First-principles data

With DFT (r2SCAN), we obtain for the (11-20) facet of Be2NbSi2Y (P-3m1, No. 164) (7.5 Å film) a density of states within about 0.2 eV of the Fermi level of 0.483 states/eV per atom. Calculations on ordered Hf0.5Ti0.5O2 (I4_1/a, No. 88) with DFT (PBEsol) yield a highest zone-centre vibration of the computed cell of 773.7 cm⁻¹.